Zr3FeAl3Si2 (P-62m), (10-10) surface, 5.7 Å film by HSE06 (remark: doubtful: it includes the strain energy of another functional's geometry) => surface formation energy 1.68 J/m^2
Ca3Ag2F8 (P2/m), (100) surface, 13.3 Å film by r2SCAN => surface formation energy 0.34 J/m^2